Calculated properties

Formula & System & Functional & Remark & Result \\
\hline
amorphous InGaZnO₄ & O atom (bonded to 1 In, 1 Ga and 2 Zn; 3.53 Å from the defect) at an O vacancy holding one H (charge +1; as H on metal; the missing O was bonded to 1 In, 1 Ga and 1 Zn; nearest metals Ga at 2.0 Å, Zn at 2.0 Å, In at 2.5 Å, Zn at 3.2 Å and In at 3.4 Å) & r²SCAN & such values missed their lab check; a learned potential made the glass & oxygen-17 quadrupolar coupling C_Q -2.23 MHz; asymmetry parameter of the nuclear quadrupole interaction 0.37 \\
amorphous 2:2:1 indium-gallium-zinc oxide & O atom (bonded to 2 In and 2 Zn at 1.97 to 2.27 Å), non-defective cell, melt-quench realization 1 & LAK on r2SCAN geometries & such values missed their lab check; a learned potential made the glass & oxygen-17 quadrupolar coupling C_Q -1.40 MHz \\
amorphous 1:3:2 indium-gallium-zinc oxide & O atom (bonded to 2 Ga and 1 Zn at 1.83 to 2.03 Å) (the lower in coupling of 2 such), non-defective cell, melt-quench realization 1 & r²SCAN & such values missed their lab check; a learned potential made the glass & oxygen-17 quadrupolar coupling C_Q 5.09 MHz; asymmetry parameter of the nuclear quadrupole interaction 0.34 \\
indium zinc oxide (amorphous, 1 In per 2 Zn) & O atom (bonded to 2 In and 2 Zn; 3.58 Å from the defect) at an O vacancy holding one H (charge +1; as H on metal; the missing O was bonded to 2 In and 2 Zn; nearest metals Zn at 1.9 Å, In at 2.1 Å, In at 2.3 Å, Zn at 2.9 Å and Zn at 3.5 Å) & HSE06 on r2SCAN geometries & such values missed their lab check; a learned potential made the glass & oxygen-17 quadrupolar coupling C_Q 2.80 MHz \\
amorphous 1:1:2 indium-gallium-zinc oxide & O atom (bonded to 2 In and 1 Zn; 3.97 Å from the defect) at interstitial H (charge +1; as a hydroxyl; nearest metals Ga at 2.3 Å, Zn at 2.4 Å, Ga at 2.7 Å, Zn at 2.9 Å and Ga at 3.6 Å) & LAK on r2SCAN geometries & such values missed their lab check; a learned potential made the glass & oxygen-17 quadrupolar coupling C_Q 5.45 MHz \\
amorphous Ga₂O₃ & O atom (bonded to 3 Ga; 2.92 Å from the defect) at an O vacancy (charge 0; the missing O was bonded to 3 Ga; nearest metals Ga at 1.1 Å, Ga at 1.7 Å, Ga at 2.6 Å, Ga at 3.1 Å and Ga at 3.5 Å) & r²SCAN & such values missed their lab check; a learned potential made the glass & oxygen-17 quadrupolar coupling C_Q 6.66 MHz; asymmetry parameter of the nuclear quadrupole interaction 0.32 \\